Computed values

Q: What does r2SCAN with spin–orbit coupling give for orthorhombic C8H7BrN4 [Pca21]?
A: The valence spin splitting is 0.00 meV and the conduction spin splitting is 0.00 meV.

Q: What does r2SCAN with spin–orbit coupling give for CaLa2O4 [Pnma]?
A: The valence spin splitting is 0.00 meV, the valence spin splitting coefficient α is 0.00 eV Å, the conduction spin splitting is 0.00 meV and the conduction spin splitting coefficient α is 0.00 eV Å.

Task: estimate the r2SCAN with spin–orbit coupling result for triclinic GeKSe3 [P-1].
Answer: valence spin splitting 0.00 meV, valence spin splitting coefficient α 0.00 eV Å, conduction spin splitting 0.00 meV and conduction spin splitting coefficient α 0.00 eV Å

Q: What does r2SCAN with spin–orbit coupling give for monoclinic MgCl2·2H2O [C2/m]?
A: The valence spin splitting is 0.00 meV, the valence spin splitting coefficient α is 0.00 eV Å, the conduction spin splitting is 0.00 meV and the conduction spin splitting coefficient α is 0.00 eV Å.

Task: estimate the r2SCAN with spin–orbit coupling result for orthorhombic AgBr5K2Mg [Cmc21].
Answer: valence spin splitting 4 meV, valence spin splitting coefficient α 0.09 eV Å and conduction spin splitting 0.00 meV

Task: estimate the r2SCAN with spin–orbit coupling result for tetragonal Cs2F5NaOZr [I4mm].
Answer: valence spin splitting 0.00 meV and conduction spin splitting 0.00 meV

Q: What does r2SCAN with spin–orbit coupling give for SnI2 [P63mc]?
A: The valence spin splitting is 0.00 meV, the valence spin splitting coefficient α is 0.06 eV Å, the conduction spin splitting is 0.00 meV and the conduction spin splitting coefficient α is 0.06 eV Å.

Task: estimate the r2SCAN with spin–orbit coupling result for orthorhombic AlBa3Bi3 [Cmce].
Answer: valence spin splitting 0.00 meV, valence spin splitting coefficient α 0.00 eV Å, conduction spin splitting 0.00 meV and conduction spin splitting coefficient α 0.00 eV Å

Task: estimate the r2SCAN with spin–orbit coupling result for rhombohedral CaO3Pd [R-3].
Answer: valence spin splitting 0.00 meV, valence spin splitting coefficient α 0.00 eV Å, conduction spin splitting 0.00 meV and conduction spin splitting coefficient α 0.00 eV Å

Task: estimate the r2SCAN with spin–orbit coupling result for hexagonal AlSe [P-6m2].
Answer: valence spin splitting 0.00 meV and conduction spin splitting 0.00 meV

Q: What does r2SCAN with spin–orbit coupling give for trigonal F6HgScTl [P312]?
A: The valence spin splitting is 10 meV, the conduction spin splitting is 0.00 meV and the conduction spin splitting coefficient α is 0.05 eV Å.

Q: What does r2SCAN with spin–orbit coupling give for BaAgSbSe3 [C2/c]?
A: The valence spin splitting is 0.00 meV, the valence spin splitting coefficient α is 0.00 eV Å, the conduction spin splitting is 0.00 meV and the conduction spin splitting coefficient α is 0.00 eV Å.

Task: estimate the r2SCAN with spin–orbit coupling result for monoclinic Ca3PSb [C2/m].
Answer: valence spin splitting 0.00 meV, valence spin splitting coefficient α 0.00 eV Å, conduction spin splitting 0.00 meV and conduction spin splitting coefficient α 0.00 eV Å

Task: estimate the r2SCAN with spin–orbit coupling result for cubic Ac2O7Pa2 [Fd-3m].
Answer: valence spin splitting 0.00 meV, valence spin splitting coefficient α 0.00 eV Å, conduction spin splitting 0.00 meV and conduction spin splitting coefficient α 0.00 eV Å

Task: estimate the r2SCAN with spin–orbit coupling result for monoclinic BiO14P4Ta [P21/c].
Answer: valence spin splitting 0.00 meV, valence spin splitting coefficient α 0.00 eV Å, conduction spin splitting 0.00 meV and conduction spin splitting coefficient α 0.00 eV Å

Task: estimate the r2SCAN with spin–orbit coupling result for triclinic CHO [P-1].
Answer: valence spin splitting 0.00 meV, valence spin splitting coefficient α 0.00 eV Å, conduction spin splitting 0.00 meV and conduction spin splitting coefficient α 0.00 eV Å

Task: estimate the r2SCAN with spin–orbit coupling result for AlN [R3m].
Answer: valence spin splitting 0.00 meV and conduction spin splitting 0.00 meV

Q: What does r2SCAN with spin–orbit coupling give for monoclinic C4H7N3O4S [P21/c]?
A: The valence spin splitting is 0.00 meV, the valence spin splitting coefficient α is 0.00 eV Å, the conduction spin splitting is 0.00 meV and the conduction spin splitting coefficient α is 0.00 eV Å.

Q: What does r2SCAN with spin–orbit coupling give for monoclinic Na3PaSe6Sr2 [C2/m]?
A: The valence spin splitting is 0.00 meV, the valence spin splitting coefficient α is 0.00 eV Å, the conduction spin splitting is 0.00 meV and the conduction spin splitting coefficient α is 0.00 eV Å.

Q: What does r2SCAN with spin–orbit coupling give for NaCaSb [P-62m]?
A: The valence spin splitting is 0.00 meV and the conduction spin splitting is 0.00 meV.

Task: estimate the r2SCAN with spin–orbit coupling result for rhombohedral Li4S8Sn3 [R-3m].
Answer: valence spin splitting 0.00 meV, valence spin splitting coefficient α 0.00 eV Å, conduction spin splitting 0.00 meV and conduction spin splitting coefficient α 0.00 eV Å

Task: estimate the r2SCAN with spin–orbit coupling result for Ca5AlTi3NbSi5O25 [P-1].
Answer: valence spin splitting 0.00 meV, valence spin splitting coefficient α 0.00 eV Å, conduction spin splitting 0.00 meV and conduction spin splitting coefficient α 0.00 eV Å

Task: estimate the r2SCAN with spin–orbit coupling result for rhombohedral Ag2CdCl6Pb [R-3].
Answer: valence spin splitting 0.00 meV, valence spin splitting coefficient α 0.00 eV Å, conduction spin splitting 0.00 meV and conduction spin splitting coefficient α 0.00 eV Å

Task: estimate the r2SCAN with spin–orbit coupling result for monoclinic C8H16Br2S2Se [C2/c].
Answer: valence spin splitting 0.00 meV, valence spin splitting coefficient α 0.00 eV Å, conduction spin splitting 0.00 meV and conduction spin splitting coefficient α 0.00 eV Å

Q: What does r2SCAN with spin–orbit coupling give for K2TlInBr4 [P2/m]?
A: The valence spin splitting is 0.00 meV, the valence spin splitting coefficient α is 0.00 eV Å, the conduction spin splitting is 0.00 meV and the conduction spin splitting coefficient α is 0.00 eV Å.

Q: What does r2SCAN with spin–orbit coupling give for monoclinic CuIrS2 [P2/m]?
A: The valence spin splitting is 0.00 meV, the valence spin splitting coefficient α is 0.00 eV Å, the conduction spin splitting is 0.00 meV and the conduction spin splitting coefficient α is 0.00 eV Å.

Q: What does r2SCAN with spin–orbit coupling give for monoclinic C11H7ClFN3O [Cc]?
A: The valence spin splitting is 0.00 meV and the conduction spin splitting is 0.00 meV.

Task: estimate the r2SCAN with spin–orbit coupling result for Li8Ta2O9 [P-1].
Answer: valence spin splitting 0.00 meV, valence spin splitting coefficient α 0.00 eV Å, conduction spin splitting 0.00 meV and conduction spin splitting coefficient α 0.00 eV Å

Task: estimate the r2SCAN with spin–orbit coupling result for orthorhombic As2CsSe3 [Pnma].
Answer: valence spin splitting 0.00 meV, valence spin splitting coefficient α 0.00 eV Å, conduction spin splitting 0.00 meV and conduction spin splitting coefficient α 0.00 eV Å

Q: What does r2SCAN with spin–orbit coupling give for monoclinic H2O3PRbSe [Cm]?
A: The valence spin splitting is 16 meV, the valence spin splitting coefficient α is 0.19 eV Å, the conduction spin splitting is 0.00 meV and the conduction spin splitting coefficient α is 0.07 eV Å.

Q: What does r2SCAN with spin–orbit coupling give for cubic ClF3Sn2 [P213]?
A: The valence spin splitting is 7 meV, the conduction spin splitting is 31 meV and the conduction spin splitting coefficient α is 0.34 eV Å.

Q: What does r2SCAN with spin–orbit coupling give for monoclinic F3Sn [C2/c]?
A: The valence spin splitting is 0.00 meV, the valence spin splitting coefficient α is 0.00 eV Å, the conduction spin splitting is 0.00 meV and the conduction spin splitting coefficient α is 0.00 eV Å.